First-principles data

Compound & Symmetry & Case & Method & Result \\
\hline
PbSn & F-43m & - & r2SCAN+rVV10 & bulk modulus B 37 GPa \\
rhombohedral Bi6MoO12 & No. 148 & S_{i} & the study of a defect (r2SCAN, against HSE06's band edges) & ΔHf of the defect at EF = E_VBM + Eg/2 in its most favorable growth limit -0.13 eV; midgap interstitial formation energy E_form relative to the elemental phase -1.05 eV \\
LaCoN3 & C2/m & - & r2SCAN+rVV10 & magnetic moment 0.00 Bohr magnetons per atom \\
Ca24CuMg7O32 & Fmmm & - & r2SCAN0 & V/N 12.6 Å3/atom \\
tetragonal Sc2CoIn & No. 123 & - & r2SCAN & Wulff shape elongation 1; ECS flatness 1.11; area fraction of the dominant facet family in the Wulff shape 41 %; mean specific surface energy of the Wulff polyhedron 1.42 J/m²; 5 nm particle formation energy -0.252 eV per atom; degree of sphericity of the equilibrium crystal habit 0.95 \\
tetragonal YCo2Si2 & No. 139 & - & r2SCAN & ρ_calc 6.05 g/cm³; formation energy ΔEcp relative to the most competing phases -96 meV per atom; cohesion energy 5.34 eV per atom; density of states at the Fermi level 0.42 per eV per atom \\
monoclinic Sr2V3O9 & No. 9 & - & r2SCAN+U & V/N 13.2 Å3/atom \\
Zr3Be2B4 & C2/m & - & r2SCAN & ρ_calc 5.52 g/cm³; formation energy ΔEcp relative to the most competing phases 12 meV per atom; cohesion energy 6.28 eV per atom; density of states at the Fermi level 0.29 per eV per atom \\